Computed values

rev-vdW-DF2 gives an isolated Zr impurity on an outermost-layer site of the (0001) surface of ferromagnetic Co a height of Zr above the clean surface's top atoms of 0.58 Å, a displacement of Zr from the lattice site of 0.58 Å, a distance from Zr to the nearest Co of 2.60 Å, a Bader charge of Zr of 1.22 e, a change in the slab's magnetic moment of -4.3 μB and a largest displacement of a host atom of 0.06 Å.